First-principles data

SevenNet-l3i5 (machine-learned potential) gives sodium lithium antimonide (NaLi2Sb) (space group Fm-3m, #225) a bulk modulus B of 29 GPa. PBEsol gives intermetallic CaZn5 (space group P6/mmm, #191) a bulk modulus B of 73 GPa.